First-principles data

Cs3RbBr2I2 [R-3m, no. 166], (10-10) face, film thickness 6.0 Å
functional: PBE
E_vac − E_CBM: 1.77 eV